DFT results

When SmYO2Br2 (Imma) is calculated with r2SCAN+D3(BJ), the magnetization M is 0.83 Bohr magnetons per atom. We ran HSE06 on EuMn2As2 (P-3m1, no. 164) (remark: not the ground state) and found that its magnetization M is 3.40 Bohr magnetons per atom. We ran AM05 on Cr10MnCu (C2/m, no. 12) and found that its magnetization M is 0.00 Bohr magnetons per atom. We ran GGA-PBEsol on TiGe (P-6m2, no. 187) and found that its magnetization M is 0.49 Bohr magnetons per atom. When Mn2PtGe (P4/mmm, no. 123) is calculated with HSE03, the magnetization M is 2.14 Bohr magnetons per atom. We ran LAK on Co3Si (Fm-3m, no. 225) and found that its magnetization M is 1.21 Bohr magnetons per atom. We ran r²SCAN on MnIn (Pm-3m, no. 221) (remark: not the ground state) and found that its magnetization M is 1.83 Bohr magnetons per atom. We ran LDA on MnGa2Se4 (I-42m) and found that its magnetization M is 0.00 Bohr magnetons per atom.